Simulation summary

HSE06 run on SrZrSi2O7 (C2, No. 5), +2% equibiaxial strain in (001) finished: computed band gap = 6.3 eV
PET-OMat-S (machine-learned potential) run on Be4SeO3 (P-43m, No. 215) finished: transverse speed of sound in a polycrystal = 4.551 km/s, elastic Debye temperature = 715.7 K
BEEF-vdW run on Ti2BN (Cmcm, No. 63) finished: density of states within about 0.2 eV of the Fermi level = 0.385 states/eV per atom
GGA-PBEsol run on HfTa4Mo (P-1) finished: density of states within about 0.4 eV of the Fermi level = 1.182 states/eV per atom, highest zone-centre vibration of the computed cell = 215.2 cm⁻¹
GGA-PBEsol run on ZrNb2C2 (R-3m, No. 166) (remark: without LO-TO splitting) finished: highest zone-center phonon frequency = 616 cm⁻¹
r²SCAN run on In2Al4P5As (P3m1, No. 156) finished: volume = 23 Å³ per atom
optB88-vdW run on ScHfMo4 (F-43m, No. 216), under an applied pressure of 5 GPa finished: volume = 18 Å³ per atom
r2SCAN-L run on MgNb2Ti (P4/mmm) (remark: doubtful) finished: density of states within about 0.2 eV of the Fermi level = 1.043 states/eV per atom, mean Fermi velocity = 2.663 10⁵ m/s
GGA-PBEsol run on MgZrN2 (Pnma) (remark: without LO-TO splitting) finished: highest zone-center phonon frequency = 723 cm⁻¹
r²SCAN run on Cd2PAt (I-42d, No. 122) finished: volume = 33 Å³ per atom
PBEsol+DMFT run on CaRh2GaSi (I4mm, No. 107), under an applied pressure of 5 GPa finished: largest lasting moment of a d shell in the paramagnet = 0.000 μB, largest instantaneous moment of a d shell = 1.130 μB, mass enhancement of the quasiparticles = 1.039
optPBE-vdW run on Nb2NiAl8 (P4/mmm, No. 123) finished: density of states within about 0.4 eV of the Fermi level = 0.548 states/eV per atom